First-principles data

eulytite (Bi₄Si₃O₁₂), Ni_{Bi}, 1 in every 8 substituted by PBEsol+U (remark: doubtful: the moment doesn't fit the electron count, so bands are partly filled on this k-mesh) -> net spin moment of the cell 1.142 μB, largest spin moment on one atom 1.799 μB